Within one-shot HSE06 on r2SCAN+rVV10 orbitals and geometries, an isolated ZrO2(111) slab of 5 cation planes built from the cubic P-43m phase (ε = -4.5% (in-plane biaxial), bare faces, constrained to its symmetry) (remark: not checked against measurements; keeps its phase only while its symmetry is held; the k-mesh can miss a band edge) is found to have an ionisation potential at the positive polar surface of 8.39 eV, an ionization energy of the negative polar surface of 8.03 eV, a χ (P⁺ surface) of 2.73 eV, an electron affinity of the negative polar surface of 2.37 eV and a calculated band gap Eg (counting any surface states) of 5.7 eV.
an isolated slab with 2 metal-atom layers built from bulk P42/nmc Hf0.5Zr0.5O2 in the (001) orientation (indices defined for lattice constants 3.6, 3.6, 5.2 Å, hafnium and zirconium occupying alternate planes, double-sided adsorption with 2 H2O per side in a 26 Å² cell) was studied in HSE06 on r2SCAN+rVV10 geometries (remark: not checked against measurements; it may have no barrier to the lower form; sensitive to the arrangement of H; only metastable; the k-mesh can miss a band edge), where its ionization potential (IP) at the face with the higher vacuum level equals 6.42 eV, its E_vac − E_VBM at the surface with the lower E_vac equals 5.89 eV, its higher-vacuum-level-side electron affinity equals 1.19 eV and its EEA on the low-vacuum-level side of the slab equals 0.66 eV.
Within r2SCAN+rVV10, an unsupported (011) nanosheet comprising 8 cationic layers of orthorhombic Pca21-HfO2 (polar axis ∥ c, adsorbate-free) (remark: the same calculation in HSE06 missed its lab check; it may have no barrier to the lower form; only metastable; the k-mesh can miss a band edge) is found to have an ionisation potential from the bulk valence band maximum at the positively polarised face of 5.32 eV and an IP (bulk VBM, P⁻ surface) of 7.38 eV.